Compound & Functional & Remark & Valence band maximum relative to the vacuum level [eV] & Conduction band minimum relative to the vacuum level [eV] \\
\hline
α-quartz SiO2(0001) with 9.7 geminal silanols per nm² & HSE06+D3(BJ)//r2SCAN+rVV10 & a thin slab's edges, which may be those of its other face & -9.29 & -1.64 \\